Within ωB97M-V//r2SCAN+rVV10, the reaction Mo(CO)6 → Mo(CO)5* + CO at a full inhibitor layer of bis(dimethylamino)dimethylsilane (bound by SiMe2(NMe2)2 + H* → SiC4H12N* + C2H7N; 2.1 per nm²) on amorphous SiO2 with 4.1 OH/nm² (surface cell area 1.45 nm²) (remark: not checked against measurements; one patch of a glass that a learned potential made; the slab has a lower form) is found to have a transition-state energy (relative to the separated reactants) of 0.79 eV, an activation barrier (from the adsorbed state) of 1.40 eV, a shift of the transition-state energy by the inhibitor (inhibited less uninhibited surface, each at its best site) of 0.57 eV, a reaction energy (from the separated reactants to the adsorbed products) of 0.53 eV and a reaction energy (from the separated reactants to the separated products) of 0.65 eV.